Computed values

Calculations on cubic HfO2(111) with a trigonal Ag2F(01-11) overlayer with r2SCAN+rVV10 yield a shortest distance across the interface of 2.05 angstrom and an interface dipole potential step ΔV of -0.476 eV.